r2SCAN + Landauer transport predicts that the fcc Ir(111) / 3.5 B atoms per nm² / fcc Ir(111) junction (listed from the bottom up, close-packed rows parallel, the two leads aligned) (remark: this method missed its lab check on sharp joins of pure metals; an idealized interface) has an area-specific resistance of 0.144 fΩ m², a mean electron reflection probability of 21.4 % and a Landauer conductance per unit area of 1.490 ×10¹⁵ S/m².

PBEsol+SOC + Landauer transport predicts that the Σ11 (113)[1-10] symmetric tilt grain boundary in bcc W (remark: the same calculation in r2SCAN missed its lab check) has an area-specific resistance of 1.53 fΩ m², a mean electron reflection probability of 55.0 % and a Landauer conductance per unit area of 0.3601 ×10¹⁵ S/m².

PBEsol + Landauer transport gives the asymmetric 61.9° grain boundary (1 -5 5)/(-7 -1 1) (Σ17) in bcc Nb (remark: the same calculation in r2SCAN missed its lab check; may depend on the cell's size; may not be converged) an area-specific resistance of 0.652 fΩ m², a mean reflection coefficient for electrons arriving from the (1 -5 5) grain of 54.7 %, a mean reflection coefficient for electrons arriving from the (-7 -1 1) grain of 56.3 % and a Landauer conductance per unit area of 0.8513 ×10¹⁵ S/m².

PBEsol+SOC + Landauer transport gives the Σ3 (22-1)/(001)[1-10] asymmetric tilt grain boundary in rock-salt TaC (remark: the same calculation in r2SCAN missed its lab check on pure metals' clean boundaries) an area-specific resistance of 1.86 fΩ m², a mean reflection coefficient for electrons arriving from the (22-1) grain of 68.5 %, a mean reflection coefficient for electrons arriving from the (001) grain of 62.5 % and a Landauer conductance per unit area of 0.3515 ×10¹⁵ S/m².

PBEsol + Landauer transport gives the Σ31 (651)[-111] symmetric tilt grain boundary in rock-salt TiN (remark: the same calculation in r2SCAN missed its lab check on pure metals' clean boundaries) an area-specific resistance of 0.681 fΩ m², a mean electron reflection probability of 46.3 % and a Landauer conductance per unit area of 0.6789 ×10¹⁵ S/m².

r2SCAN + Landauer transport predicts that the twin boundary in MoP (WC-type, twin plane (21-31)) (remark: this method missed its lab check on pure metals' clean boundaries) has an area-specific resistance of 1.85 fΩ m², a mean electron reflection probability of 53.6 % and a Landauer conductance per unit area of 0.2895 ×10¹⁵ S/m².

LAK + Landauer transport predicts that the [1-100](22-45) symmetric tilt GB (tilt axis, then GB plane) in hcp Ru (remark: the same calculation in r2SCAN missed its lab check) has an area-specific resistance of 0.609 fΩ m², a mean electron reflection probability of 51.2 % and a Landauer conductance per unit area of 0.8405 ×10¹⁵ S/m².

LAK + Landauer transport predicts that the hcp Ru(0001) / 7.3 F atoms per nm² / CsCl-type NiAl(110) junction (ordered bottom → top, 13:7 lateral supercell, strained ≤1.1%, close-packed directions in parallel) (remark: the same calculation in r2SCAN missed its lab check on sharp joins of pure metals; an idealized interface; a lower structure may exist) has an area-specific resistance of 2.04 fΩ m², an electron reflection coefficient R (mean), bottom Ru side incidence of 79.2 %, a mean electron reflection probability for incidence from the upper NiAl of 65.4 % and a Landauer conductance per unit area of 0.3537 ×10¹⁵ S/m².